DFT results

[HSE06] near-interfacial V_O defect containing 2 added F atoms, a-HfO₂ on a-In₂O₃, 2.0 Å into the amorphous HfO2 from interface 1 (remark: one site in one model; the glass itself may hold the carrier; this method missed its lab check): (+1/0) charge transition level above the VBM of amorphous In₂O₃ = 0.88 eV